Simulation summary

## Sc3Mg2Ru [P4/mmm]
r²SCAN results
mean net atomic charge of Sc from Bader analysis: 1.16 e
mean net atomic charge of Mg from Bader analysis: -0.40 e
mean net atomic charge of Ru from Bader analysis: -2.68 e